trigonal RbCr2Cl6 [P-31m] by r2SCAN+U+rVV10 -> formation energy from the elements -1.57 eV per atom
rhombohedral MgCo2F6 [R3] by r2SCAN+U -> formation energy from the elements -2.77 eV per atom
trigonal Na3ReO5 [P3121] by r²SCAN -> formation energy from the elements -1.94 eV per atom
TlVTeO6 [P312] by r²SCAN -> formation energy from the elements -1.55 eV per atom
tetragonal RhPd9Cu2 [P4/mmm] by r²SCAN -> formation energy from the elements -0.01 eV per atom
monoclinic Li3NpPu2Te6 [C2/m] by r2SCAN+rVV10 -> formation energy from the elements -1.31 eV per atom
tetragonal LaFeRuP2 [I-4m2] by r²SCAN -> formation energy from the elements -0.98 eV per atom
TaNb3Mn8 [P1] by r²SCAN -> formation energy from the elements -0.04 eV per atom
Mg2Co [I4/mcm] by r²SCAN -> formation energy from the elements 0.10 eV per atom
orthorhombic FrBrF4 [Immm] by r²SCAN -> formation energy from the elements -1.73 eV per atom
CaPa2S6 [P-31m] by r2SCAN+rVV10 -> formation energy from the elements -1.88 eV per atom
monoclinic Ni4PtAl [C2/m] by r²SCAN -> formation energy from the elements -0.33 eV per atom